Computed values

## gaseous ReMe⁺, sextet, cation of: methylrhenium
PBE0-D3(BJ)//ωB97X-D3(BJ) results
spin-state splitting E_doublet − E_sextet (electronic energies): 0.68 eV